Calculated properties

When monoclinic Na2PdPb (C2/m) is calculated with r2SCAN, the V_zz at the Pd nucleus is -7.30 ×10²¹ V/m², the asymmetry parameter of the electric field gradient at Pd is 0.29, the size of the Pd NMR quadrupolar coupling C_Q is 117 MHz, the highest nuclear quadrupole resonance frequency of palladium is 34.4 MHz, the V_zz at the Pb nucleus is -34.6 ×10²¹ V/m² and the asymmetry parameter of the electric field gradient at Pb is 0.71.
We ran r2SCAN on rhombohedral Li3TlCl6 (R3) and found that its V_zz at the Tl nucleus is 1.49 ×10²¹ V/m² and its asymmetry parameter of the electric field gradient at Tl is 0.00.
When GdWO4Cl (C2/m) is calculated with r2SCAN, the V_zz at the Gd nucleus is 7.50 ×10²¹ V/m², the asymmetry parameter of the electric field gradient at Gd is 0.17, the size of the Gd NMR quadrupolar coupling C_Q is 230 MHz, the highest nuclear quadrupole resonance frequency of gadolinium is 116 MHz, the V_zz at the W nucleus is 17.5 ×10²¹ V/m² and the asymmetry parameter of the electric field gradient at W is 0.19.
We ran r2SCAN on hexagonal Ca3NiAl3Sn2 (P-62m) and found that its V_zz at the Sn nucleus is -23.3 ×10²¹ V/m² and its asymmetry parameter of the electric field gradient at Sn is 0.00.
We ran r2SCAN on tetragonal Sr2CuAu3Zn4 (P-4m2) and found that its V_zz at the Sr nucleus is 0.83 ×10²¹ V/m², its asymmetry parameter of the electric field gradient at Sr is 0.88, its size of the Sr NMR quadrupolar coupling C_Q is 6.13 MHz, its highest nuclear quadrupole resonance frequency of strontium is 0.955 MHz, its V_zz at the Cu nucleus is 3.53 ×10²¹ V/m² and its asymmetry parameter of the electric field gradient at Cu is 0.00.
We ran r2SCAN on tetragonal La2Pt3ZnSi4 (P-4m2) and found that its V_zz at the La nucleus is 4.94 ×10²¹ V/m², its asymmetry parameter of the electric field gradient at La is 0.72, its size of the La NMR quadrupolar coupling C_Q is 24.6 MHz, its highest nuclear quadrupole resonance frequency of lanthanum is 4.98 MHz, its V_zz at the Zn nucleus is -3.88 ×10²¹ V/m² and its asymmetry parameter of the electric field gradient at Zn is 0.00.
We ran r2SCAN on AuZnGa2 (P21/m) and found that its V_zz at the Zn nucleus is 6.40 ×10²¹ V/m², its asymmetry parameter of the electric field gradient at Zn is 0.99, its size of the Zn NMR quadrupolar coupling C_Q is 18.9 MHz, its highest nuclear quadrupole resonance frequency of zinc is 5.00 MHz, its V_zz at the Ga nucleus is 2.45 ×10²¹ V/m² and its asymmetry parameter of the electric field gradient at Ga is 0.61.
When orthorhombic Y2ScRu (Pnma) is calculated with r2SCAN, the V_zz at the Y nucleus is -5.42 ×10²¹ V/m², the asymmetry parameter of the electric field gradient at Y is 0.90, the V_zz at the Sc nucleus is -2.96 ×10²¹ V/m², the asymmetry parameter of the electric field gradient at Sc is 0.01, the size of the Sc NMR quadrupolar coupling C_Q is 15.7 MHz and the highest nuclear quadrupole resonance frequency of scandium is 3.37 MHz.